First-principles data

When trigonal CaMn₂SbBi (P3m1, No. 156) (-1.6% uniaxial strain along [11-20]) is calculated with DFT (LDA), the net spin moment is 0.0 Bohr magnetons per atom.